Mg4 Rh2 Y1 (P4$_{2}$/mnm) by DFT-r2SCAN => volume 19.6 Å³ per atom